HSE06 run on Cs2Cu2Cd2Se3S (Cm) (remark: doubtful: the cell and its end members may not have kept one structure) finished: ΔE_mix vs. Cmme CsCuCdSe₂ and Cmme CsCuCdS₂ = 1.385 meV/atom